{"formula": "amorphous Te85Sb15", "xc": "a learned potential", "density ρ [g/cm³]": 6.072, "number of atoms per unit volume [atoms/nm³]": 28.86, "average CN": 3.05}
{"formula": "amorphous Hf67Mg33 oxynitride with 13% N", "xc": "r²SCAN+rVV10", "remark": "a learned potential made the glass", "density ρ [g/cm³]": 8.106, "E [GPa]": 153, "avg. CN of cations": 5.73, "mean bond length ⟨d⟩ [Å]": 2.090, "energy of formation ΔE_f [eV atom⁻¹]": -3.24}
{"formula": "amorphous Si95Al5 oxynitride with 53% N", "xc": "r²SCAN+rVV10", "remark": "a learned potential made the glass", "density ρ [g/cm³]": 2.827, "E [GPa]": 176, "avg. CN of cations": 4.02, "mean bond length ⟨d⟩ [Å]": 1.704, "energy of formation ΔE_f [eV atom⁻¹]": -1.87}
{"formula": "amorphous As37Se22Te18Sb17Ge6", "xc": "a learned potential", "density ρ [g/cm³]": 5.045, "number of atoms per unit volume [atoms/nm³]": 32.62, "average CN": 2.777}
{"formula": "amorphous AlO0.7N0.53", "xc": "r²SCAN+rVV10", "remark": "a learned potential made the glass", "density ρ [g/cm³]": 3.116, "E [GPa]": 205, "avg. CN of cations": 4.23, "mean bond length ⟨d⟩ [Å]": 1.846, "energy of formation ΔE_f [eV atom⁻¹]": -2.36}
{"formula": "amorphous Y2O3-SiO2-ZrO2-HfO2 (28.4 mol% ZrO2, 24.9 mol% HfO2 and 18.3 mol% Y2O3, balance SiO2)", "xc": "r²SCAN+rVV10", "remark": "a learned potential made the glass", "density ρ [g/cm³]": 5.560, "E [GPa]": 115, "avg. CN of cations": 5.85, "mean bond length ⟨d⟩ [Å]": 2.104, "energy of formation ΔE_f [eV atom⁻¹]": -3.57}
{"formula": "amorphous Ta2O5-Al2O3 (35 mol% Al2O3, balance Ta2O5)", "xc": "r²SCAN+rVV10", "remark": "a learned potential made the glass", "density ρ [g/cm³]": 6.472, "E [GPa]": 97.6, "avg. CN of cations": 5.17, "mean bond length ⟨d⟩ [Å]": 1.903, "energy of formation ΔE_f [eV atom⁻¹]": -3.07}
{"formula": "amorphous S63Se23Ge14", "xc": "r²SCAN+rVV10", "remark": "a learned potential made the glass", "density ρ [g/cm³]": 2.827, "E [GPa]": 11.5, "mean coordination number (MCN)": 2.28, "mean bond length ⟨d⟩ [Å]": 2.207, "energy of formation ΔE_f [eV atom⁻¹]": -0.0508}